Calculated properties

Formula; Space group; Functional; Result
monoclinic Sc3TeSe; P2_1/m, no. 11; r2SCAN; "logarithmic derivative of the magnetic moment with respect to volume 1.90; bulk modulus under hydrostatic loading 68.9 GPa"
cubic La3Ag3Sb4; I-43d, no. 220; HSE06; calculated band gap 0.8 eV